## niobium disilicide (NbSi₂) (P6₂22), antisite mixing between the sublattices, LRO parameter 0.76, ordered = 1, random = 0
r2SCAN on PBEsol geometries results
density of states at the Fermi level: 0.34 states/(eV atom)
energy per atom relative to the perfect crystal: 0.251 eV/atom

## polar orthorhombic (Pca21) HfO₂ with Ti on 6.25% of the cation sites, uniform switching with polar-spacer interchange, (001) film, ε_biax = -3%, one quasirandom Hf₃₀Ti₂O₆₄ cell
HSE06 on r2SCAN+rVV10 geometries results
remark: not checked against measurements
switching barrier E_b: 85.8 meV per formula unit

## amorphous 1:2:1 indium-gallium-zinc oxide, O atom (bonded to 3 Ga at 1.80 to 1.91 Å), no defects, quench #1
HSE06 on r2SCAN geometries results
remark: such values missed their lab check; a learned potential made the glass
¹⁷O quadrupole coupling C_Q (eQV_zz/h): 5.55 MHz

## nickel (111) substrate carrying an adsorbed layer of atomic phosphorus, in-plane cell area 0.85 nm²
rev-vdW-DF2 results
remark: not checked against measurements
E_form per adsorbate (mean, 1.2 nm⁻², reference states PH₃(g), H₂(g)): -1.65 eV
E_form per adsorbate (mean, 4.7 nm⁻², reference states PH₃(g), H₂(g)): -1.63 eV
E_form per adsorbate (mean, 7.1 nm⁻², reference states PH₃(g), H₂(g)): -1.53 eV
E_form per adsorbate (mean, 9.4 nm⁻², reference states PH₃(g), H₂(g)): -1.40 eV
E_form per adsorbate (mean, 11.8 nm⁻², reference states PH₃(g), H₂(g)): -1.27 eV
E_form per adsorbate (mean, 14.2 nm⁻², reference states PH₃(g), H₂(g)): -1.11 eV